Simulation summary

crystal; system; method; remark; quadrupole coupling C_Q of ¹⁷O [MHz]; field-gradient asymmetry η
amorphous InGaZnO₄; "O atom (bonded to 2 In, 1 Ga and 1 Zn; to 1 In, 1 Ga and 1 Zn without the defect; 3.60 Å from the defect) at an O vacancy holding one H (charge +1; as H on metal; the missing O was bonded to 1 In, 1 Ga and 2 Zn; nearest metals Ga at 2.0 Å, Zn at 2.2 Å, Zn at 2.4 Å, In at 3.0 Å and Ga at 3.1 Å)"; r2SCAN meta-GGA; "such values missed their lab check; a learned potential made the glass; the sign means little, as η is near 1"; -2.59; 0.92